PET-OMat-S (machine-learned potential) gives SiPtGe (space group Pnma) (remark: doubtful: it relaxed to a cell whose proportions differ from the given one's by over 8%; without LO-TO splitting) a highest-frequency Γ mode without LO–TO splitting of 408 1/cm.

PBEsol gives AlIn<sub>3</sub>GaN<sub>5</sub> (space group Imm2) (remark: without LO-TO splitting) a highest-frequency Γ mode without LO–TO splitting of 669 1/cm.

PET-MAD-S 1.6 (machine-learned potential) gives AgTiF<sub>6</sub> (space group Fm-3m) (remark: without LO-TO splitting) a highest-frequency Γ mode without LO–TO splitting of 652 1/cm.

MACE-MPA-0 (machine-learned potential) gives MnTiHfCa<sub>3</sub>O<sub>9</sub> (space group P3m1) (remark: without LO-TO splitting) a highest-frequency Γ mode without LO–TO splitting of 865 1/cm.

PBEsol predicts that HgCdSSe (space group P3m1) (biaxially strained by -1.6% in the (0001) plane) (remark: without LO-TO splitting) has a highest-frequency Γ mode without LO–TO splitting of 259 1/cm.

HSE06 predicts that NbRuMo4 (space group Cmmm) (remark: without LO-TO splitting) has a highest-frequency Γ mode without LO–TO splitting of 262 1/cm.

MACE-MPA-0 (machine-learned potential) gives Hf2Ni2Zn3 (space group C2/m) (remark: without LO-TO splitting) a highest-frequency Γ mode without LO–TO splitting of 238 1/cm.

GFN1-xTB (tight binding) predicts that VNb<sub>8</sub> (space group I4/mmm) (remark: without LO-TO splitting) has a highest-frequency Γ mode without LO–TO splitting of 220 1/cm.

HSE06 gives Pd2C (space group I4/mcm) (remark: doubtful; without LO-TO splitting) a highest-frequency Γ mode without LO–TO splitting of 262 1/cm.

MACE-MPA-0+D3(BJ) (machine-learned potential) gives PbCaP<sub>2</sub>O<sub>8</sub> (space group C2/c) (remark: without LO-TO splitting) a highest-frequency Γ mode without LO–TO splitting of 1099 1/cm.

PET-OMat-S (machine-learned potential) predicts that HgAsN (space group P3m1) (remark: doubtful: it relaxed to a cell whose proportions differ from the given one's by over 8%; without LO-TO splitting) has a highest-frequency Γ mode without LO–TO splitting of 569 1/cm.

PBEsol gives AlCuTa (space group Imma) (remark: without LO-TO splitting) a highest-frequency Γ mode without LO–TO splitting of 515 1/cm.

BEEF-vdW gives SnPt<sub>4</sub>Sr (space group F-43m) (remark: without LO-TO splitting) a highest-frequency Γ mode without LO–TO splitting of 194 1/cm.

r2SCAN predicts that Fe<sub>4</sub>ReV<sub>5</sub> (space group P4/mmm) (remark: doubtful; without LO-TO splitting) has a highest-frequency Γ mode without LO–TO splitting of 321 1/cm.

PBEsol gives CoPtMo (space group P2<sub>1</sub>/m) (remark: without LO-TO splitting) a highest-frequency Γ mode without LO–TO splitting of 254 1/cm.

PBEsol gives ZnCdMg<sub>2</sub>O<sub>4</sub> (space group P3m1) (remark: without LO-TO splitting) a highest-frequency Γ mode without LO–TO splitting of 610 1/cm.